DFT results

formula	system	method	remark	result
wurtzite CoO(0001) with 5.7 bridging OH per nm² (a model of cobalt's native oxide)	reaction HfCl4 → HfCl3* + Cl*, 1.40 nm² cell	HSE06-D3(BJ)//r²SCAN+rVV10	r2SCAN+rVV10 missed its lab check on barriers	apparent activation energy relative to the separated reactants -2.97 eV
amorphous InGaZnO4 of low density (5.53 g/cm³)	O atom (bonded to 3 In and 1 Zn at 2.12 to 2.22 Å), defect-free, quenched sample 3	r²SCAN with semicore states	such values missed their lab check; a learned potential made the glass	C_Q(¹⁷O) -1.98 MHz